DFT results

Crystal & Symmetry & Method & Result \\
\hline
BiAg & #11 & r2SCAN+rVV10 & mean Bader effective charge Q_B of Ag -0.18 e; mean Bader effective charge Q_B of Bi 0.18 e \\
InSO5H & #15 & r2SCAN & number of 5s electrons per indium atom in filled states 0.5; barycentre of the filled part of the In 5s band referenced to the valence band edge E_v -6.34 eV; number of 5p electrons per indium atom in filled states 0.8; barycentre of the filled part of the In 5p band referenced to the valence band edge E_v -5.01 eV; number of 1s electrons per hydrogen atom in filled states 0.3; barycentre of the filled part of the H 1s band referenced to the valence band edge E_v -5.23 eV \\
CsTlPdBr4 & Pmmm & HSE06 & computed smallest direct band-gap energy E_g,dir 2.35 eV; computed fundamental gap including spin–orbit effects 2.28 eV; computed spin-orbit-corrected direct band-gap energy 2.32 eV \\
Sn5Y & #65 & r2SCAN & N(E_F) with SOC 0.54 per eV per atom \\